Computed values

Calculations on In2Zn3Au8 in Cmmm with r2SCAN yield an absorption of a small sphere in water (400 to 700 nm) of 18 μm²/μm³ and an absorption of a small sphere in water (700 to 1350 nm) of 1.7 μm²/μm³.
Calculations on CaSr4F10 in I4/m with r2SCAN yield a gap slope with pressure of 71.1 meV/GPa, a calculated gap slope with log volume of -5.46 eV, a calculated least direct gap slope with log volume of -5.46 eV and a hydrostatic bulk modulus of 76.8 GPa.
Calculations on Ba10N5Cl4F in R-3m with r2SCAN+rVV10 yield a volume of 26 Å³/atom.
Calculations on AuPt9Sc2 in P4/mmm with r2SCAN yield a calculated band gap of 0.0 eV.